RPBE run on a single Ta adatom at a B step (with a triangular microfacet) of Al(111) (remark: the same calculation in r2SCAN+rVV10 missed its lab check on metal adatoms; the adatom is metastable, as it's lower once it enters or rearranges the surface; the adatom is partly embedded, or the surface buckles under it) finished: adsorption energy at the step foot, relative to the free atom (negative = bound) = -5.554 eV
RPBE run on a single Au adatom at a B step (with a triangular microfacet) of Pd(111) (remark: the same calculation in r2SCAN+rVV10 missed its lab check on metal adatoms; the slab's magnetism may be an artefact) finished: adsorption energy at the step foot, relative to the free atom (negative = bound) = -2.665 eV